{"formula": "AlAs2Ga2Sb (010)", "sg": "No. 44", "case": "film 8.3 angstroms in thickness", "xc": "SevenNet-0 (machine-learned potential)", "E_surf [J/m2]": 0.47}
{"formula": "BiO2Y2 (101)", "sg": "No. 139", "case": "film 7.4 angstroms in thickness", "xc": "MACE-MPA-0 (machine-learned potential)", "E_surf [J/m2]": 0.64}
{"formula": "wurtzite SZn (10-10)", "sg": "No. 186", "case": "film 13.3 angstroms in thickness", "xc": "LAK", "remark": "doubtful: it includes the strain energy of another functional's geometry", "E_surf [J/m2]": 0.54}
{"formula": "CdHgTe2 (11-20)", "sg": "No. 160", "case": "film 9.2 angstroms in thickness", "xc": "GGA-PBE", "remark": "doubtful: it includes the strain energy of another functional's geometry", "E_surf [J/m2]": 0.14}
{"formula": "pseudobrookite-type O5Ti3 (001)", "case": "film 9.7 angstroms in thickness", "xc": "DFT-LDA", "E_surf [J/m2]": 1.34}
{"formula": "Al3As2P (11-20)", "sg": "No. 156", "case": "film 5.9 angstroms in thickness", "xc": "PET-OMAD-S+D3(BJ) (machine-learned potential)", "E_surf [J/m2]": 1.15}
{"formula": "BeF6Pd (11-20)", "sg": "No. 148", "case": "film 4.8 angstroms in thickness", "xc": "DFT-LDA", "remark": "doubtful: it includes the strain energy of another functional's geometry", "E_surf [J/m2]": 0.94}
{"formula": "AlAs2In2Sb (100)", "sg": "No. 44", "case": "film 8.7 angstroms in thickness", "xc": "PBE+D3", "remark": "doubtful: it includes the strain energy of another functional's geometry", "E_surf [J/m2]": 0.60}